DFT results

C6H6Se4 [P2_1] / HSE06+D3 / calculated band gap: 1.69 eV
Pd4LiAg2 [Immm] / hybrid DFT (HSE06) / calculated band gap: 0.00 eV